Fe₂Pd₃Cu₃ [Immm, orthorhombic] by r2SCAN -> states at the Fermi level per eV per atom of its element (Fe 3d) 0.78, states at the Fermi level per eV per atom of its element (Pd 4d) 0.30, states at the Fermi level per eV per atom of its element (Cu 3d) 0.16
Fe₆CoIr [P4/mmm, tetragonal] by r2SCAN -> states at the Fermi level per eV per atom of its element (Fe 3d) 0.26, states at the Fermi level per eV per atom of its element (Co 3d) 0.22, states at the Fermi level per eV per atom of its element (Ir 5d) 0.28